Calculated properties

| crystal | symmetry | theory | remark | alloy formation enthalpy from the Pmm2 parent compounds In2GaBSb4 and In2GaBP4 [meV per atom] |
|---|---|---|---|---|
| BGaIn2PSb3 | Pmm2 | DFT-HSE06 | - | 9.143 |
| BGaIn2P3Sb | Pmm2 | optB88-vdW | doubtful: it includes the strain energy of another functional's geometry | 3.873 |